With r²SCAN+D4, we obtain for a neutral Hg vacancy (next to 2 Se and 2 Te) in Hg3SSeTe in Imm2 (30-atom cell, from the pure elements) an energy of formation of 1.3 eV.
Calculations on a neutral vacancy on the O sublattice (site 3 of 4) in La5Sn2O12 in C2/m (38-atom cell, from the pure elements) with LDA (remark: doubtful: it includes the strain energy of another functional's geometry) yield an energy of formation of 0.5 eV.
Calculations on a neutral vacancy on the Ge sublattice in A15 V3Ge in Pm-3n (32-atom cell, V-rich) with r²SCAN+SOC (remark: doubtful: it includes the strain energy of another functional's geometry) yield an energy of formation of 3.5 eV.
Calculations on a neutral vacancy on the Mg sublattice in CaMgRh2Ge2 in C2/m (24-atom cell, from the pure elements) with PBEsol yield an energy of formation of 1.6 eV.
With PET-MAD-S 1.6 (machine-learned potential), we obtain for a neutral Te-on-S antisite (site 4 of 5) in Hf2Zr2S5Te3 in P1 (24-atom cell, from the pure elements) (remark: doubtful: it includes the strain energy of another functional's geometry) an energy of formation of 1.4 eV.
Calculations on a neutral native Cl interstitial in LaSeCl in Pnma (24-atom cell, from the pure elements) with r²SCAN yield an energy of formation of 2.0 eV.
Calculations on a neutral N vacancy (next to 1 Ga and 3 In) in InGaAlN3 in P63mc (48-atom cell, from the pure elements) with PET-OMat-S (machine-learned potential) yield an energy of formation of 0.7 eV.
Calculations on a neutral H interstitial in FeNi2 in P-62m (27-atom cell, Fe-rich) with r²SCAN+rVV10 yield an energy of formation of 0.1 eV.